sodium chloride (NaCl) in R3m, cell parameters taken from AgCl
functional: DFT (PBEsol)
⟨dNN⟩: 2.545 Å
average of the 4 shortest interatomic distances from the Na site: 2.548 Å

Sn2TiS3Te3 in P3m1
functional: r2SCAN+rVV10
remark: doubtful: two programs disagree under rev-vdW-DF2
⟨dNN⟩: 2.692 Å
cell parameter a: 3.788 Å
c: 19.12 Å

Co-Pt-Cu compound Co5PtCu in I4mm, applied [110]–[001] shear of +1.5%
functional: DFT (PBEsol)
⟨dNN⟩: 2.439 Å
minimum first-shell coordination distance d_min of Pt: 2.577 Å
largest Pt–ligand distance in the first coordination shell: 2.671 Å

Mg2HfBiO6 in R3, +2.4% biaxial strain in the (0001) plane, other dimensions held
functional: DFT (r2SCAN)
⟨dNN⟩: 2.092 Å
minimum first-shell coordination distance d_min of Bi: 2.238 Å
largest Bi–ligand distance in the first coordination shell: 2.332 Å

In2AlP2As in Cm, cell parameters taken from In2GaP2As
functional: hybrid DFT (HSE06)
⟨dNN⟩: 2.450 Å
average of the 4 shortest interatomic distances from the Al site: 2.412 Å

strontium barium niobium oxide Sr2BaNbO6 in C2/m, cell parameters taken from Sr2CaNbO6
functional: DFT (r2SCAN)
⟨dNN⟩: 2.078 Å
average of the 6 shortest interatomic distances from the Ba site: 2.441 Å

Mn-Cu-Sn compound MnCu14Sn in P4/mmm, cell parameters taken from MnNi14Sn
functional: DFT (r2SCAN)
⟨dNN⟩: 2.462 Å
average of the 12 shortest interatomic distances from the Cu site: 2.509 Å

Mo2GaC MAX phase, applied [1-100]–[11-20] shear of +4.5%
functional: DFT (r2SCAN)
⟨dNN⟩: 2.257 Å
minimum first-shell coordination distance d_min of Mo: 2.095 Å
largest Mo–ligand distance in the first coordination shell: 2.140 Å